## amorphous indium gallium oxide with an atomic In:Ga ratio of 1:2, O atom (bonded to 1 In and 2 Ga at 1.77 to 2.08 Å), defect-free, quenched sample 5
r2SCAN results
remark: such values missed their lab check; a learned potential made the glass
¹⁷O NMR quadrupolar coupling parameter C_Q: 4.34 MHz
η_Q: 0.42